[r2SCAN+U] K3CrF6 [Fm-3m]: magnetization M = 0.30 Bohr magnetons per atom